When CrVF5 (C2/c) is calculated with r2SCAN+U, the heat of formation is -2.97 eV per atom.

When K2NiF4-type Ba2RuO4 (I4/mmm) is calculated with PBEsol+DMFT at 600 K, paramagnetic, the DMFT mass enhancement is 2.60, the DMFT Sommerfeld coefficient C_el/T per formula unit is 25.2 mJ/(mol K²), the largest instantaneous local magnetic moment along one axis from DMFT is 1.86 μB, the largest screened local moment along one axis from paramagnetic DMFT is 1.20 μB and the DMFT bandgap E_g in the PM phase is 0.0 eV.

When Hg2SnSiAs4 (I-4) is calculated with r2SCAN+rVV10, the heat of formation is -0.04 eV per atom.

We ran r2SCAN+rVV10 on the trigonal NiCoMnMo4B7N7Se2S6Cl6 (0001) surface (P-3) and found that its ionisation energy is 5.79 eV.